Relaxed structures from a DFT study of the aqueous cleavage of the Ge-O bond of Ge(OH)-OGeOH (a cluster model of GeO) by water; 3 further explicit waters

They can include metastable forms and fragments. Learned potentials proposed many of the starting structures.

The reactants' complex (2 Ge, 10 H and 7 O atoms, singlet), relaxed in B3LYP-D4 in a continuum of water:
19
pbc="F F F"
O 1.552 0.61 -1.938
Ge 2.267 -0.854 -2.79
O 2.483 -1.968 -1.359
Ge 2.272 -2.031 0.446
O 1.282 -0.482 0.561
O 0.359 0.368 2.984
O -1.083 1.221 -2.48
O -1.39 -0.592 -0.357
O -2.206 0.492 2.01
H 1.431 0.432 -0.974
H 1.029 -0.213 1.484
H 0.384 -0.294 3.692
H -0.595 0.433 2.724
H -0.112 1.058 -2.406
H -1.331 0.866 -3.347
H -0.441 -0.628 -0.104
H -1.405 0.027 -1.122
H -2.501 1.405 1.873
H -1.995 0.148 1.103

The products' complex (2 Ge, 10 H and 7 O atoms, singlet), relaxed in B3LYP-D4 in a continuum of water:
19
pbc="F F F"
O 1.432 1.379 1.745
Ge 0.693 -0.018 2.721
O -0.886 -0.016 1.838
Ge -0.57 1.767 -1.737
O -1.217 0.099 -2.203
O 1.427 -1.703 -0.891
O -1.392 1.798 -0.02
O 1.232 0.969 -0.905
O -1.178 -1.885 -0.111
H 2.333 1.592 2.041
H -1.29 -0.553 -1.475
H 0.498 -1.931 -0.643
H 1.556 -2.08 -1.774
H -1.036 0.708 1.152
H 1.309 -0.029 -0.955
H -1.151 -1.326 0.705
H 1.327 1.187 0.064
H -1.349 2.692 0.355
H -1.737 -2.649 0.093

An intermediate (2 Ge, 10 H and 7 O atoms, singlet), relaxed in B3LYP-D4 in a continuum of water:
19
pbc="F F F"
O 1.794 -0.215 2.095
Ge 1.072 1.429 1.68
O -0.609 0.922 1.224
Ge -1.567 -0.671 0.916
O -0.438 -1.691 2.033
O -0.796 0.809 -2.555
O 2.26 -1.32 -0.421
O -0.405 -1.163 -0.799
O -1.609 2.621 -0.677
H 1.078 -0.9 2.163
H -0.708 -2.621 2.095
H -1.52 0.645 -3.179
H -1.122 1.527 -1.955
H 2.584 -2.232 -0.365
H 2.297 -0.972 0.5
H 0.582 -1.24 -0.656
H -0.539 -0.468 -1.508
H -1.103 3.447 -0.675
H -1.251 2.094 0.082

An intermediate (2 Ge, 10 H and 7 O atoms, singlet), relaxed in B3LYP-D4 in a continuum of water:
19
pbc="F F F"
O 1.562 2.31 -1.582
Ge 0.777 0.779 -2.113
O 1.129 -0.165 -0.518
Ge 1.339 0.443 1.476
O 2.451 1.878 0.933
O 0.244 -2.651 -0.599
O -2.213 -2.147 0.404
O -0.182 1.553 1.411
O -2.329 0.557 0.12
H 1.961 2.257 -0.671
H 3.389 1.63 0.969
H 0.82 -1.125 -0.555
H 0.714 -3.225 0.024
H -0.672 -2.548 -0.224
H -2.946 -2.527 -0.103
H -1.529 0.933 0.579
H 0.006 2.402 0.978
H -2.292 -1.164 0.281
H -2.23 0.811 -0.81
